According to r2SCAN+D4, GeS (P-3m1, no. 164) has a calculated smallest direct bandgap minus fundamental bandgap of an isolated layer of 0.23 eV, a single-layer E_vac − E_VBM (E_vac − EF for a metal) of 6.46 eV, a vacuum level offset ΔE_vac between the two sides of an isolated layer of 0.56 eV, a calculated band gap increase from bulk to freestanding monolayer of 1.27 eV and a net magnetic moment per unit area of a freestanding monolayer of 0 μB per nm².
At the r2SCAN+U+rVV10 level, HgFe12O13Cl12 (Pm, no. 6) shows a calculated smallest direct bandgap minus fundamental bandgap of an isolated layer of 0.00 eV, a single-layer E_vac − E_VBM (E_vac − EF for a metal) of 7.83 eV, a vacuum level offset ΔE_vac between the two sides of an isolated layer of 0.05 eV, a calculated band gap increase from bulk to freestanding monolayer of 0.04 eV and a net magnetic moment per unit area of a freestanding monolayer of 0 μB per nm².